Computed values

[HISS] indium gallium zinc oxide InGaZnO₄ (P2/m, monoclinic), rhenium at the gallium position, cation-ordered structure, total magnetic moment 0 μB for q = +4 and 1 μB for q = +3 (remark: an unsure charge correction; this method missed its lab check): transition level (4+/3+) above Ev = 0.90 eV, transition level (4+/3+) below Ec = 3.14 eV
[HSE06 hybrid DFT] ordered Hf₀.₅Zr₀.₅O₂ (Pc, monoclinic), missing oxygen atom, alloy with ordered site occupancies, energetically preferred defect structure taken separately for each charge (remark: its two charges lie on unlike sites or axes; not checked against measurements): double donor level (2+/+) above Ev = 3.73 eV, linear pressure coefficient of ε(+2/+1) − E_VBM = -13 meV/GPa, linear pressure coefficient of E_CBM − ε(+2/+1) = 24 meV/GPa
[r2SCAN+rVV10] Nb substituting for S in free-standing monolayer 2H-WS₂ (remark: such values missed their lab check): donor level (+/0) above Ev = 0.66 eV, donor level (+/0) below Ec = 1.31 eV, vacuum-referenced (+1/0) charge transition level = -5.29 eV, acceptor level (0/-) above Ev = 2.12 eV, acceptor level (0/-) below Ec = -0.15 eV, vacuum-referenced (0/-1) charge transition level = -3.83 eV
[dielectric-dependent range-separated hybrid r2SCAN] Cl_Se defect in freestanding single-layer 2H-WSe₂ at +2% biaxial strain (remark: depends on the cell's size; such values missed their lab check): donor level (+/0) above Ev = 1.52 eV, donor level (+/0) below Ec = 0.76 eV, vacuum-referenced (+1/0) charge transition level = -4.32 eV
[HSE06 hybrid DFT] diamond cubic Si, substitutional beryllium dopant, lowest-energy configuration for each charge state (remark: the spin is unsure): acceptor level (0/-) above Ev = 0.09 eV, linear pressure coefficient of ε(0/-1) − E_VBM = -4 meV/GPa, linear pressure coefficient of E_CBM − ε(0/-1) = -13 meV/GPa; vs expt.: Si (Fd-3m): defect level above the valence band = 0.42 eV (for Be, acceptor)
[r2SCAN meta-GGA] beta-Si₃N₄, phosphorus-boron pair (P_{Si}–B_{Si}), lowest-energy configuration for each charge state (remark: its two charges lie on unlike sites or axes; one charge would lose its carrier to a band; not checked against measurements): donor level (+/0) above Ev = -0.14 eV, linear pressure coefficient of ε(+1/0) − E_VBM = -1 meV/GPa, linear pressure coefficient of E_CBM − ε(+1/0) = 16 meV/GPa
[r2SCAN+rVV10 with HSE06 band edges] ordered In₀.₇₅Al₀.₂₅As (P4̄3m, cubic), interstitial tantalum atom, alloy with an ordered atomic arrangement (remark: a lower state may be missing; spin-orbit coupling matters here, and is left out; less sure for a partly filled d or f shell; a charge may not be stable): triple donor level (3+/2+) above Ev = 0.58 eV, triple donor level (3+/2+) below Ec = 0.46 eV, double donor level (2+/+) above Ev = 0.71 eV, double donor level (2+/+) below Ec = 0.32 eV
[DD-RSH-CAM] aluminum antimonide AlSb (F4̄3m, cubic), interstitial titanium atom (remark: a lower state may be missing; spin-orbit coupling matters here, and is left out; a less sure level; less sure for a partly filled d or f shell; this method missed its lab check): double donor level (2+/+) above Ev = 0.45 eV, double donor level (2+/+) below Ec = 1.34 eV
[dielectric-dependent range-separated hybrid r2SCAN] Sb_S in free-standing monolayer 1T-SnS₂ (remark: the same atoms are lower as another defect; such values missed their lab check): double donor level (2+/+) above Ev = 0.95 eV, double donor level (2+/+) below Ec = 2.63 eV, vacuum-referenced (+2/+1) charge transition level = -7.07 eV, donor level (+/0) above Ev = 1.73 eV, donor level (+/0) below Ec = 1.85 eV, vacuum-referenced (+1/0) charge transition level = -6.29 eV
[HSE06 hybrid DFT] cubic SrTiO₃, interstitial chromium atom (remark: a lower state may be missing; less sure for a partly filled d or f shell; an unsure finite-size correction; the host's gap is unsure; this method missed its lab check): transition level (5+/4+) above Ev = 0.84 eV, transition level (5+/4+) below Ec = 2.49 eV
[DD-r2SCAN] α-quartz SiO2 (P3221), Se on O's site, net spin 2 μB at charge +2 and 1 μB at charge +1, in a metastable form at charge +1 (remark: the spin is unsure): double donor level (2+/+) above Ev = 3.24 eV, double donor level (2+/+) below Ec = 7.34 eV
[r2SCAN+rVV10] an adatom of Bi on free-standing monolayer InSe (remark: such values missed their lab check): double donor level (2+/+) above Ev = -0.40 eV, double donor level (2+/+) below Ec = 2.47 eV, vacuum-referenced (+2/+1) charge transition level = -6.67 eV, donor level (+/0) above Ev = 1.05 eV, donor level (+/0) below Ec = 1.02 eV, vacuum-referenced (+1/0) charge transition level = -5.22 eV
[HSE06 on r2SCAN geometries] an extra Sn atom in amorphous SiOₓ with x = 1.5, mean over cells' lowest sites (remark: not checked against measurements; the glass is a bond-switching model): double donor level (2+/+) above Ev = 0.59 eV, donor level (+/0) above Ev = 1.76 eV
[dielectric-dependent range-separated hybrid r2SCAN] double tellurium vacancy on adjacent sites of one atomic plane in suspended monolayer 2H-WTe₂ (remark: such values missed their lab check): donor level (+/0) above Ev = 0.13 eV, donor level (+/0) below Ec = 1.77 eV, vacuum-referenced (+1/0) charge transition level = -5.07 eV, acceptor level (0/-) above Ev = 1.06 eV, acceptor level (0/-) below Ec = 0.84 eV, vacuum-referenced (0/-1) charge transition level = -4.14 eV
[HSE06 hybrid DFT] single S adatom on a freestanding 1T-PtS₂ monolayer (remark: such values missed their lab check): donor level (+/0) above Ev = -0.01 eV, donor level (+/0) below Ec = 2.70 eV, vacuum-referenced (+1/0) charge transition level = -7.03 eV
[G0W0 from r2SCAN + r2SCAN relaxation energies] trigonal LiNbO₃, cerium at the lithium position (remark: less sure for a partly filled d or f shell; the host's gap is unsure; a doubtful quasiparticle; not converged with the cell's size; not checked against measurements): triple donor level (3+/2+) above Ev = 3.11 eV